Simulation summary

| Compound | System | Theory | Remark | Result |
|---|---|---|---|---|
| Si-Si oxidation by ClO⁻(aq) at SiHF-Si (edge of H-passivated Si10 cage, Si(100) cluster model) | 3 extra explicit H2O, [etchant] = 1 M, multistep oxidation pathway | PBE0-D3(BJ)/SMD//B3LYP-D4 | this method missed its lab check; the change with temperature is unreliable; only the oxidant's O transfer was searched, and its Cl transfer may be much faster | log10(k_Eyring/s⁻¹) per bond at 80 °C with 1 mol/L etchant 4.5 |
| SiOCN glass (H atomic fraction 11%, model stoichiometry Si40O40N18C10H14) | reaction Si-N + CH3OH → Si-OCH3 + H-N of one molecule with one Si-N bond, FS, typical bond of 1.72 Å, Si bonded to 2 O and 2 N, leaving N to 3 Si at 122° and 127° to it | r2SCAN+rVV10 | the glass is a bond-switching model; other bonds change too; the attacked bond doesn't fully break | internuclear distance r between the attacked silicon and the leaving nitrogen 1.89 Å; interatomic distance from the attacked Si center to the O of the reacting molecule 1.75 Å; distance of the transferred hydrogen atom from the molecule's oxygen atom 3.46 Å; distance between the leaving N and the transferred H 1.04 Å |
| α-quartz SiO2(10-10) with 7.6 vicinal silanols per nm², after adsorbing 6.1 HF per nm² | reaction HF(g) → HF(surface, split or whole), in-plane supercell area: 1.31 nm2 | rev-vdW-DF2//r2SCAN+rVV10 | not checked against measurements | average reaction energy from zero to this coverage -0.75 eV; ΔEr averaged over the coverage interval starting at 4.6 nm⁻² and ending at this coverage -0.69 eV |
| m-HfO2(-111) fluorinated to 18.3 F per nm² | ligand transfer F* + TiCl4 → Cl* + TiFCl3, which hands Cl to a top Hf atom (originally bonded to 5 F and 3 O; already with 2 Cl in place of as many F; already 2.8 Å from its original site), in-plane supercell area: 1.31 nm2 | rev-vdW-DF2//r2SCAN+rVV10 | r2SCAN+rVV10 missed its lab check on barriers; a higher saddle may lie on the way; a lower path may exist; the barrier may be largely the molecule's release from another site; the starting surface has a lower form; the surface is metastable, as it has a lower form | energy of the TS referenced to the separated reactants 0.69 eV; reverse barrier height referenced to an intermediate 0.00 eV |
| In2O3 (Ia-3) with Se on 6.25% of the In sites (1.9×10²¹ cm⁻³) | periodic array of neutral dopants, site beside 6 O, at the undoped r2SCAN lattice, site symmetry 1, no spin-orbit coupling | TASK on r2SCAN geometries | not checked against measurements; another form is close in energy, and other methods may prefer it | doping shift ΔEv of the lowest-energy component of the split VB edge -0.236 eV; spectral weight of the lowest sublevel of the split valence band edge 13 %; shift of the second-lowest VBM sublevel (doped − undoped) 0.025 eV; share of the valence-band-edge spectral weight in the second-lowest split level 43 %; change on doping of the energy of the third-lowest level split off the valence band edge 0.066 eV; share of spectral weight in the third-lowest sublevel of the split VBM 8 % |
| Ti(OH)3Cl + H2O → Ti(OH)4 + HCl (gas-phase protonolysis) | - | r2SCAN-D4//ωB97X-D3(BJ) | the same calculation in ωB97M-V missed its lab check on transition metals' reaction enthalpies | enthalpy of reaction at 298 K 33.3 kJ mol⁻¹ |
| adsorbed SiF2I2 on ZrSi2(021) (axes c < a < b) with Si termination | - | rev-vdW-DF2 | some starts fell apart, so it may be short-lived | ΔE_ZPE upon adsorption 0.01 eV; net atoms-in-molecules (AIM) charge of the adsorbate -0.11 e; ΔΦ (after minus before adsorption) at one adsorbate per 0.92 nm² -0.02 eV; harmonic ν_max of the adsorbate 899 1/cm |
| Rh migration along the hcp Ru (10-11)[1-210] symmetric tilt GB | - | DFT (PBEsol) | the same calculation in r2SCAN missed its lab check | Rh_Ru–V_Ru pair migration barrier along [1-210] 1.99 eV; Rh_Ru–V_Ru pair migration barrier along [10-1-2] 2.59 eV |
| amorphous multicomponent oxide with In, Ga and Zn cations in a mole ratio of 1:3:6 | In atom (bonded to 6 O; 2.98 Å from the defect) at interstitial H (charge -1; as a hydroxyl; nearest metals Ga at 2.5 Å, Zn at 2.5 Å, In at 3.0 Å, In at 3.0 Å and Ga at 3.0 Å) | r2SCAN meta-GGA | such values missed their lab check, which had only other elements; a learned potential made the glass; it may ionize in a larger cell; metals trap two of the electrons, and in HSE06 such forms are almost never as stable as charge +1 | ¹¹⁵In C_Q 154 MHz; electric-field-gradient (EFG) asymmetry η 0.87 |
| (CH3)3CNH2* → CH3C(CH2)(CH3)NH2* + H* on Mo(110) precovered with 8.0 Cl/nm² | periodic surface cell of 1.12 square nanometres | harmonic transition-state theory on optB88-vdW//rev-vdW-DF2 | the same calculation in rev-vdW-DF2 missed its lab check on clean surfaces' barriers; the layer rearranges into a higher form than its reference, and a lower one may exist; the barrier may be too high, as the path starts above the reactants' lowest state; may be too fast, as any rise to the separated fragments isn't counted | log10 of the forward rate coefficient in s⁻¹ at 200 °C -2.9; log10 of the forward rate coefficient in s⁻¹ at 300 °C -0.3; log10 of the forward rate coefficient in s⁻¹ at 400 °C 1.5 |
| amorphous In-Zn-O with In:Zn = 2:1 | O atom (bonded to 3 In and 1 Zn; 3.95 Å from the defect) at interstitial H (charge -1; as H on metal; nearest metals Zn at 1.8 Å, In at 1.9 Å, Zn at 2.3 Å, Zn at 2.9 Å and In at 3.5 Å) | r2SCAN meta-GGA | such values missed their lab check; a learned potential made the glass; usually not the lowest form at this charge | ¹⁷O QCC (C_Q) -2.46 MHz; electric-field-gradient (EFG) asymmetry η 0.79 |
| wurtzite gallium nitride | Mn(Ga)-S(N) complex, charge 0, spin 5/2, about Cs symmetry, nucleus: Mn with 3 N at 2.02 to 2.03 Å and 1 S at 2.33 Å, part of the defect and with the most spin | r2SCAN on HSE06 geometries | - | net spin within the atom's Voronoi cell 4.407 electrons |
| SiHN(C(CH3)(NCH3))(CH3)* → Me-amd* + SiH* on the Co(0001) surface | Me-amd: N,N'-dimethylacetamidinate | harmonic transition-state theory on RPBE//rev-vdW-DF2 | - | log10 of the forward rate coefficient in s⁻¹ at 200 °C 10.7; log10 of the forward rate coefficient in s⁻¹ at 300 °C 11.1; log10 of the forward rate coefficient in s⁻¹ at 400 °C 11.4; base-10 logarithm of the per-site reverse rate constant in s⁻¹ at 300 °C and unit coverages 10.1 |
| β-Si3N4(0001) with NH2 and NH coverages of 6.0 and 6.0 nm⁻² | band of the antisymmetric N-H stretch of weakly hydrogen-bonded NH2 bonded to Si (2 modes per cell) at the reacting site after the step N-H* + HfBr4 → N-HfBr3* + HBr, slab model with a cell area of 1.5 nm² | DFT (PBEsol) | not checked against measurements; the product may have lower forms; rough, from few k-points | IR intensity per cell summed over both in-plane directions 150 km/mol |
| 2L MoSSe (SeMoS–SMoSe, AbA BcB stacking) | out-of-plane pressure of 1 GPa, stacking labeled bottom to top, anions in uppercase | HSE06 on r2SCAN+rVV10 geometries | not checked against measurements | calculated bandgap energy 1.30 eV |
| reaction Hf(CH3O)(MeCp)(CH3)* → Hf(CH3O)(CH3)* + (MeCp)* on Si-terminated HfSi(210) (axes b < c < a) | - | RPBE//rev-vdW-DF2 | the barrier may be too low, as DFT didn't follow the whole path; a much lower path may exist | energy barrier for the surface reaction from the adsorbed initial state 1.67 eV |
| AlH3(N(CH3)3) adsorbed on Al/Rh-terminated RhAl(110) precovered with 3.0 PF3 per nm² | 1.01 nm² cell | r2SCAN+rVV10//rev-vdW-DF2 | the same calculation in rev-vdW-DF2 missed its lab check on clean surfaces; it may split as it lands | ΔΔE_ads vs. clean surface (positive = weaker binding) 0.14 eV |
| Si(100)-(2×1), with one F on each dimer atom | etch step (*Si)2(*SiF)SiF + Cl2(g) → (*Si)2SiClF + *SiClF (Cl2 breaking the Si-Si dimer bond), 1.18 nm² cell | transition-state theory on rev-vdW-DF2//r2SCAN+rVV10 | r2SCAN+rVV10 missed its lab check on barriers; a lower path may exist; for an etchant aimed at that atom, though a free one may go elsewhere | log10 reaction rate (s⁻¹ per free site, from gas, 1 Torr, 25 °C) 0.7; log10 reaction rate (s⁻¹ per free site, from gas, 1 Torr, 250 °C) 1.5; log10 reaction rate (s⁻¹ per free site, from gas, 1 Torr, 600 °C) 2.0; base-10 logarithm of the first-order rate constant in s⁻¹ for reaction of the adsorbed reactant at 25 °C 7.6; base-10 logarithm of the first-order rate constant in s⁻¹ for reaction of the adsorbed reactant at 250 °C 9.4 |
| amorphous InGaZnO4 with 6.9 OH per nm² | Ta atom (in C12H29N3Ta; bonded to 3 N, and to 2 O of the surface) of the adsorbed product of the step O-H* + Ta(NtBu)(NEt2)3 → O-Ta(NtBu)(NEt2)2* + HNEt2, coverage 0.86 per nm² | PBEsol ΔSCF on r2SCAN+rVV10 geometries | its lab check passed, but had no case like this; one small patch, and a learned potential made the glass; the surface is metastable, as it has a lower form; its calibration, in a metal, may not carry over; the product may have lower forms; less sure for a transition metal in a compound | Ta 4f7/2 binding energy (referenced to the vacuum level of the adsorbate-free surface, calibrated to one measured line) 28.50 eV |
| interstitial H in amorphous In-Ga oxide (In:Ga = 1:2) | mean over sites | r2SCAN + transition-state theory | a learned potential made the glass; not checked against measurements; leaves out hops that are too fast for the theory, which lowers the mean | log10 of the intersite proton jump rate in Hz at 250 °C, lowest-barrier hop between O sites, charge state +1 6.3; log10 of the intersite proton jump rate in Hz at 400 °C, lowest-barrier hop between O sites, charge state +1 7.8 |
| rhombohedral perovskite lanthanum aluminate | substitutional vanadium impurity at the aluminum site, N↑ − N↓ equivalent to 2 μB at q = 0 and 3 μB at q = -1 | HSE06 hybrid DFT | such energies were too low in their lab check | Eem^vert (e⁻ capture, initial q = 0) 0.19 eV; E_opt (vertical), electron photoionization to the conduction band from charge -1 2.16 eV; vertical luminescence energy for valence-band hole capture, initial defect charge -1 3.30 eV; E_opt (vertical), hole photoionization to the valence band from charge 0 5.28 eV |
| bare W(110) surface | ordered monolayer of the carboxylic acid C13H26O2 (R-COOH → RCOO* + ½ H2, R = dodecyl), packing density 4.72 molecules/nm², 1 per supercell | BEEF-vdW on rev-vdW-DF2 geometries | this kind of calculation missed its lab check; such changes were mostly too negative; a carboxylate has bent over, and binds through its carbon too | work function change upon coating -1.06 eV |
| hydroxylated α-Al2O3(0001) slab bearing 15.3 bridging OH per square nanometer of surface | band of the O-H stretch of hydrogen-bonded OH bonded to two Al (2 modes per cell) at the reacting site before the step O-H* + RuCp2 → O-Ru(C5H5)* + CpH, slab model with a cell area of 1.4 nm² | DFT (PBEsol) | not checked against measurements | IIR per cell (E ⊥ surface) 0.4 km/mol |
| formation of W(CH2)(CH3)5 and CH4 from W(CH3)6 and CH3 via gas-phase abstraction | - | transition-state theory with Eckart tunneling on PBE0-D3(BJ)//ωB97X-D3(BJ) | not checked against measurements | log10 rate constant (cm3 molecule-1 s-1, 100 °C, high-P limit) -15.0; log10 rate constant (cm3 molecule-1 s-1, 200 °C, high-P limit) -14.6; log10 rate constant (cm3 molecule-1 s-1, 300 °C, high-P limit) -14.3; log10 rate constant (cm3 molecule-1 s-1, 400 °C, high-P limit) -14.1 |